- Sr3Ga2O6 (I4/mmm): HSE06 hybrid DFT computed Eg (direct) 3.57 eV, computed band-gap energy (incl. SOC) 2.85 eV
- Na2RuO3 (C2/c): r2SCAN meta-GGA maximum magnetic moment on an individual atom 1.12 Bohr magnetons, saturation magnetization 0.00 T, energy gain of the FM state over the most stable alternative spin configuration -22 meV per magnetic atom
- LuBiMg2O6 (R3): HSE06 hybrid DFT computed Eg (direct) 3.16 eV
- CaLaGa3OS6 (P21): HSE06 hybrid DFT computed band-gap energy 3.84 eV
- (01-15)-oriented W6OBr3Cl7 surface (R32): r2SCAN+rVV10 (remark: perhaps lowered by a distortion) surface energy per unit area 0.92 J m⁻²
- Lu3TaO7 (P-1): r2SCAN meta-GGA volumetric mass density 9.92 g/cm3, decomposition energy (negative if stable) 19 meV/atom, cohesive energy of the solid 7.37 eV/atom
- (001)-oriented W2AlB2 surface (Pmmn): the study of adsorption in HSE06+D4 (starting from r2SCAN's structures) HSE06-D4 Ead of H -0.97 eV
- 2H-NbS2: r2SCAN meta-GGA net spin moment 0.00 μ_B/atom
- SrLaCuO4 (I4mm), neutral oxygen vacancy, O-rich: r2SCAN meta-GGA E_f 1.59 eV
- Ca2MgSc2HfO8 (P21/c): HSEsol net spin moment 0.00 μ_B/atom
- Nd2Cu2O5 (Pbam): HSE06 hybrid DFT (remark: 4f levels left out) computed band-gap energy 3.19 eV
- Sc2BiAs (P4/nmm), (001) surface: r2SCAN meta-GGA work function φ 4.43 eV
- Bi2TiO5 (Cm): HSE06 hybrid DFT computed Eg (direct) 3.90 eV, computed band-gap energy (incl. SOC) 3.64 eV
- Bi2MgTe4 (Cmc21): r2SCAN+rVV10 volume per atom 33.4 Å³ per atom
- Pd3Al4Ge (R3m): r2SCAN meta-GGA net spin moment 0.00 μ_B/atom
- WReBe3Si (P63mc): r2SCAN meta-GGA net spin moment 0.00 μ_B/atom
- Fe2CoGa (F-43m): r2SCAN meta-GGA formation energy -0.12 eV/atom
- Cu2HgGeTe2S2 (Fmm2): r2SCAN meta-GGA bulk elastic modulus 58 GPa
- Ge4Te5 (P-3m1): r2SCAN+D4 net spin moment 0.00 μ_B/atom
- MoSiO2(PO4) (C2/c): r2SCAN+U+rVV10 formation energy -2.51 eV/atom
- (110)-oriented YOsIr surface (Amm2): r2SCAN meta-GGA surface energy per unit area 2.26 J m⁻²
- Tl4Sr8RhNb10ReO40 (P4/m): r2SCAN meta-GGA formation energy -2.75 eV/atom
- MgV2O4 (I41/a): r2SCAN+U bulk elastic modulus 177 GPa
- TlMoSe2 (P63/mmc): r2SCAN+rVV10 formation energy -0.52 eV/atom